Calculated properties

When BeZn3Te4 (P-4m2) (-1.2% biaxial strain in the (100) plane) is calculated with OFR2, the calculated band gap E$_{g}$ is 1.9 eV.
When Zr3Ga (Pm-3n) is calculated with MACE-MPA-0 (machine-learned potential), the E$_{form}$ is -0.3 eV/atom.
When monoclinic La$_{4}$Se$_{3}$SPo$_{2}$ (Cm, No. 8) is calculated with Hartree-Fock (remark: doubtful: it includes the strain energy of another functional's geometry), the La$_{2}$S$_{2}$Po–La$_{2}$Se$_{2}$Po mixing energy (P$\bar{3}$m1 endmembers as reference) is 6.459 meV atom⁻¹.
When IF (Cmcm) is calculated with rVV10, the cell volume per atom is 27 A^3/atom.
We ran PBEsol+DMFT on Mo4SiGe (I422) and found that its max. long-lived d moment (PM state) is 0.101 μB, its maximum short-time (τ = 0) d-shell moment is 1.772 μB and its quasiparticle mass enhancement is 1.127.
When monoclinic LiGaSTe (Cc, No. 9) is calculated with DFT (PBEsol), the cell volume per atom is 24 A^3/atom.
We ran CAM-B3LYP on monoclinic PbB$_{2}$Se$_{2}$S$_{2}$ (C2, No. 5) (remark: doubtful: it includes the strain energy of another functional's geometry) and found that its PbB$_{2}$Se$_{4}$–PbB$_{2}$S$_{4}$ mixing energy (I422 endmembers as reference) is 5.626 meV atom⁻¹.
We ran r2SCAN+D4 on orthorhombic B$_{4}$PAsSb$_{2}$ (Pmm2, No. 25) and found that its direction-averaged hole mass m$_{h}$ (harmonic mean) is 0.225 m_e.